Calculated properties

Q: What does r2SCAN+rVV10 give for Al0.76Si0.24O0.86N0.51 glass (remark: a learned potential made the glass)?
A: The mean Born charge (Al) is 2.75 e, the mean Born charge (N) is -2.26 e, the mean Born charge (O) is -1.95 e and the mean Born charge (Si) is 3.10 e.

Task: estimate the r2SCAN+rVV10 result for In2O3–Al2O3 glass (66 mol% In2O3, 34 mol% Al2O3) (remark: a learned potential made the glass).
Answer: mean Born charge (Al) 2.81 e, mean Born charge (In) 3.20 e and mean Born charge (O) -2.04 e

Q: What does r2SCAN+rVV10 give for (SiO2)0.61(SrO)0.39 glass (remark: a learned potential made the glass)?
A: The mean Born charge (O) is -1.75 e, the mean Born charge (Si) is 3.06 e and the mean Born charge (Sr) is 2.42 e.

Q: What does r2SCAN+rVV10 give for amorphous Zn78Sn22 oxide (remark: a learned potential made the glass)?
A: The mean Born charge (O) is -2.08 e, the mean Born charge (Sn) is 3.93 e and the mean Born charge (Zn) is 2.14 e.

Q: What does r2SCAN+rVV10 give for HfO2–BaO–Al2O3 glass (82.7 mol% HfO2, 12.6 mol% BaO, 4.7 mol% Al2O3) (remark: a learned potential made the glass)?
A: The mean Born charge (Al) is 2.86 e, the mean Born charge (Ba) is 2.85 e, the mean Born charge (Hf) is 4.83 e and the mean Born charge (O) is -2.40 e.

Task: estimate the r2SCAN+rVV10 result for amorphous Zr85Ba15 oxynitride with 20% N (remark: a learned potential made the glass).
Answer: mean Born charge (Ba) 2.92 e, mean Born charge (N) -3.24 e, mean Born charge (O) -2.64 e and mean Born charge (Zr) 4.95 e

Q: What does r2SCAN+rVV10 give for SnO2–Ga2O3–ZnO glass (83.4 mol% SnO2, 7 mol% Ga2O3, 9.6 mol% ZnO) (remark: a learned potential made the glass)?
A: The mean Born charge (Ga) is 3.13 e, the mean Born charge (O) is -2.06 e, the mean Born charge (Sn) is 4.10 e and the mean Born charge (Zn) is 2.30 e.

Task: estimate the r2SCAN+rVV10 result for amorphous Sn69Ga31 oxide (remark: a learned potential made the glass).
Answer: mean Born charge (Ga) 3.09 e, mean Born charge (O) -2.05 e and mean Born charge (Sn) 4.10 e

Task: estimate the r2SCAN+rVV10 result for amorphous Zn65W20Ga15 oxide (remark: a learned potential made the glass).
Answer: mean Born charge (Ga) 2.94 e, mean Born charge (O) -1.94 e, mean Born charge (W) 4.96 e and mean Born charge (Zn) 2.20 e

Q: What does r2SCAN+rVV10 give for As38Te25Se37 glass (at.%) (remark: a learned potential made the glass)?
A: The mean Born charge (As) is 1.47 e, the mean Born charge (Se) is -1.35 e and the mean Born charge (Te) is -0.24 e.

Task: estimate the r2SCAN+rVV10 result for amorphous Ge28Si17Te29Se26 (remark: a learned potential made the glass).
Answer: mean Born charge (Ge) 1.70 e, mean Born charge (Se) -1.69 e, mean Born charge (Si) 2.02 e and mean Born charge (Te) -1.32 e

Q: What does r2SCAN+rVV10 give for amorphous B51Ti25Al24 oxide (remark: a learned potential made the glass)?
A: The mean Born charge (Al) is 2.98 e, the mean Born charge (B) is 2.46 e, the mean Born charge (O) is -1.87 e and the mean Born charge (Ti) is 4.31 e.